Computed values

Task: estimate the r2SCANh+SOC result for ordered Mg0.5Zn0.5In2O4 [F-43m] (-2.25% uniaxial deformation along [111], cell otherwise fixed).
Answer: calculated smallest direct gap 3.170 eV